Calculated properties

crystal & system & theory & remark & stretching force constant between N and P (the nearest P) [eV/Å²] & stretching force constant between N and In (the 2 nearest In) [eV/Å²] \\
\hline
InP & N$_\text{i}$, charge-neutral, 1 unpaired spin & hybrid DFT (HSE06) & from a small supercell, whose images affect the defect strongly; rough, as an atom is too loosely held to be harmonic & 31.9 & 7.8 \\